Computed values

PBEsol+DMFT at 600 K, paramagnetic run on TlCoCl3 (space group P63/mmc), double counting: following, kelvin: 600 finished: paramagnetic DFT+DMFT gap = 3.4 eV, largest PM-state long-lived site magnetic moment along one axis calculated with DMFT = 2.9 μ_B, largest DMFT instantaneous on-site magnetic moment (z component) = 2.88 μ_B
PBEsol+DMFT at 600 K, paramagnetic run on Ti3Mn3O8 (space group P2/c), double counting: following, kelvin: 600 finished: paramagnetic DFT+DMFT gap = 1.1 eV, largest PM-state long-lived site magnetic moment along one axis calculated with DMFT = 4.8 μ_B, largest DMFT instantaneous on-site magnetic moment (z component) = 4.84 μ_B
PBEsol+DMFT at 600 K, paramagnetic run on MnRb2Cl5 (space group P4/nmm), double counting: following, kelvin: 600 finished: paramagnetic DFT+DMFT gap = 1.3 eV, largest PM-state long-lived site magnetic moment along one axis calculated with DMFT = 4.0 μ_B, largest DMFT instantaneous on-site magnetic moment (z component) = 4.12 μ_B
PBEsol+DMFT at 600 K, paramagnetic run on Mn2B6O11 (space group P4bm), double counting: following, kelvin: 600 finished: paramagnetic DFT+DMFT gap = 6.6 eV, largest PM-state long-lived site magnetic moment along one axis calculated with DMFT = 4.9 μ_B, largest DMFT instantaneous on-site magnetic moment (z component) = 4.89 μ_B